{"formula": "vacant arsenic site near the boundary between the HfO2 overlayer and indium-terminated InAs(001)", "case": "interface 1 (HfO2 on the upper cation-terminated (001) face of InAs), 1.9 Å into InAs, bonded to 4 In", "xc": "DFT-HSE06", "remark": "one site in one model; one charge is only metastable; includes a wider rearrangement of the stack; not converged with the cell's size; this method missed its lab check; includes rebonding", "Franck–Condon (vertical) charge transition level, -2 → -1, above the InAs valence band edge [eV]": 0.51, "structural relaxation energy after vertical charging, q = -2 to q = -1 [eV]": 0.73, "ΔQ between the relaxed geometries of charge states -1 and -2 [amu^½ Å]": 17.1}
{"formula": "an O vacancy with added H near the interface of monoclinic HfO2(001) on amorphous SiO2", "case": "0.8 Å into the monoclinic HfO2 from interface 2", "xc": "HISS", "remark": "one site in one model; the defect moves or rebonds away from this site; the passivant doesn't stay bonded at the defect; includes a wider rearrangement of the stack; its depth differs with its charge; not checked against measurements", "binding energy (positive if bound) relative to a free H atom (Fermi level at the VBM of monoclinic HfO2) [eV]": 5.90, "binding energy (positive if bound) relative to a free H atom (Fermi level at mid-gap of monoclinic HfO2) [eV]": 2.64}
{"formula": "otherwise clean Si(001)-2×1, with its top layer of Ge", "case": "reaction SiHCl* → SiH* + Cl* (decomposition of an adsorbed fragment; the group's Cl moves to a surface Ge atom that is three or more bonds from its site) bridging neighbouring atoms of two dimers in one row (Ge and Ge), 2.36 nm² cell", "xc": "HSE06-D3(BJ)//r²SCAN+rVV10", "remark": "r2SCAN+rVV10 missed its lab check on barriers; the reference surface relaxed to a lower form", "E_a [eV]": 1.05}
{"formula": "bare Ge(111)-(2×2) surface with adatoms", "case": "reaction BCl3(g) → BCl2* + Cl* (dissociative adsorption; BCl2 goes to the Ge rest atom and Cl to the Ge adatom) at an adatom and the nearest rest atom (bare Ge and bare Ge), surface cell area 1.66 nm²", "xc": "r²SCAN+rVV10", "remark": "not checked against measurements", "pre-reaction adsorption energy, negative when bound [eV]": -1.00, "overall reaction energy, from the separated reactants to the product [eV]": -0.97}
{"formula": "alpha-Al2O3", "sg": "R-3c", "case": "Cd on Al's site, charge +1, spin 1, about C3 symmetry, nucleus: O with 3 Al at 1.84 to 1.96 Å and 1 Cd at 2.04 Å, 2.8 Å from the atom with the most spin, mean of 3 alike", "xc": "DFT-HSE06", "principal component of A(¹⁷O) with the smallest absolute value [MHz]": 6.92, "intermediate-magnitude principal value of the ¹⁷O hyperfine tensor [MHz]": 6.97, "¹⁷O A-tensor eigenvalue of largest magnitude [MHz]": -52.8, "A_iso^core(¹⁷O) [MHz]": 16.6}
{"formula": "monoclinic ZrO2", "sg": "P2_1/c", "case": "Fe(i), minimum-energy geometry along the jump path", "xc": "DFT-PBEsol", "remark": "a rival form or path lies close; not checked against measurements", "V_rel (q = +3, E_F = VBM) [Å³]": 5.1, "defect relaxation volume in charge state +3 at E_F = E_CBM [Å³]": 7.9}
{"formula": "Ga7AlAs8", "sg": "F-43m", "case": "Sr on Al's site, an ordered alloy", "xc": "DFT-HSE06", "Sr–As nearest-neighbour bond length for charge 0 [angstrom]": 2.79, "Sr displacement from the ideal lattice site, charge state 0 [angstrom]": 0.82, "Sr–As nearest-neighbour bond length for charge -1 [angstrom]": 2.85, "Sr displacement from the ideal lattice site, charge state -1 [angstrom]": 0.82}
{"formula": "a single W adatom on two layers of pseudomorphic Ag on Ru(0001)", "xc": "r²SCAN+rVV10", "remark": "this method missed its lab check on metal adatoms; the adatom is metastable, as it's lower once it enters or rearranges the surface; the adatom is partly embedded, or the surface buckles under it; the added element's arrangement is assumed", "E_ads (vs. isolated atom, negative = bound) [eV]": -2.642}